DFT results

Within r2SCAN+rVV10, the Wulff shape of rock salt (Fm-3m) ZnO (with water at a chemical potential of -1.5 eV from a free molecule's energy at 0 K, built from the faces (100), (110)) (remark: not checked against measurements) is found to have an area percentage of (100) facets of 100 % and an area percentage of (110) facets of 0.0 %.